Simulation summary

Compound & Case & Functional & Remark & Effective correlation energy U for defect charge q = 0 [eV] \\
\hline
interstitial-type H defect near the boundary of non-crystalline ZrO$_{2}$ on non-crystalline Al$_{2}$O$_{3}$ & 0.3 Å deep in the amorphous Al$_{2}$O$_{3}$ measured from interface #2, number of bonds: 1 to O for charge +1 e, 2 to Zr for charge -1 e & TASK & one site in one model; the H stays a proton, with its electrons on the stack's own atoms; the same calculation in HSE06 missed its lab check & -2.64 \\